First-principles data

Calculations on PdPbCl6 in R-3m with rev-vdW-DF2 yield a formation energy per atom of -0.8 eV/atom.